1. α-gallium nitride, $\mathrm{Cd_{Ga}}$-$\mathrm{Zn_{Ga}}$ pair, charge 0, spin 1, about C1 symmetry, nucleus: Ga with 4 N at 1.90 to 1.95 Å, 3.36 Å from the atom with the most spin: DD-PBE0 on HSE06 geometries (remark: the isotropic part lacks core polarization) ⁶⁹Ga isotropic hyperfine coupling -41.9 MHz, anisotropic part (A∥ − a$_{iso}$)/2 of the ⁶⁹Ga hyperfine interaction 0.87 MHz